{"formula": "vanadium oxide VO", "sg": "#59", "xc": "r2SCAN+U with the gap of HSE06, with independent particles", "365 nm k value of the film": 0.00, "refractive index n of the film at 365 nm": 2.60}
{"formula": "CsAg3Hg2SnAs4Se12", "sg": "C2", "xc": "r2SCAN+rVV10", "density ρ [g/cm^3]": 5.70, "energy relative to the most stable decomposition products [meV atom⁻¹]": 9, "cohesive energy of the solid [eV per atom]": 2.91}
{"formula": "thallium calcium telluride Tl2CaTe2", "sg": "#166", "xc": "r2SCAN+rVV10", "density ρ [g/cm^3]": 6.86, "energy relative to the most stable decomposition products [meV atom⁻¹]": 36, "cohesive energy of the solid [eV per atom]": 3.33}
{"formula": "Sm-Re-Co compound SmReCo", "sg": "#63", "xc": "r2SCAN", "cell volume per atom [Å^3/atom]": 17.8}
{"formula": "gallium germanide GaGe", "sg": "#164", "xc": "r2SCAN, from the Fermi surface", "⟨ωp⟩ [eV]": 3.22}
{"formula": "sodium tantalum niobium oxide Na3TaNb2O6", "sg": "#187", "case": "temperature: 300", "xc": "r2SCAN", "lattice thermal conductivity along the c axis at 300 K (BTE, r2SCAN) [W m-1 K-1]": 3.99}
{"formula": "β-Ga2O3", "sg": "#12", "lab value": "density = 5.95 g/cm³ (β), cohesive energy = 4.94 eV per atom (heats of formation)", "xc": "r2SCAN", "density ρ [g/cm^3]": 5.93, "energy relative to the most stable decomposition products [meV atom⁻¹]": -335, "cohesive energy of the solid [eV per atom]": 4.93}
{"formula": "Li-Lu-Pt-Be compound LiLuPt2Be8", "sg": "#160", "xc": "HSE06", "calculated min. direct gap [eV]": 1.11}